Calculated properties

[DFT (PBEsol)] H6AlO4Cl (C2/c): cell parameter a = 8.646 angstrom, lattice parameter b = 13.21 angstrom, lattice constant c = 5.144 angstrom
[HSE06@PBE] Zn2STe (R3m), (11-20) facet, film thickness 8.2 Å: calculated smallest valence-to-conduction band gap at the same k-point = 2.619 eV
[r2SCAN meta-GGA] InGaNSb (R3m), silicon atom occupying a gallium lattice site, 1 out of 7: ΔE_sub = 0.02 eV
[DFT (PBEsol)] W3VO8 (Cm): formation energy = -1.96 eV atom⁻¹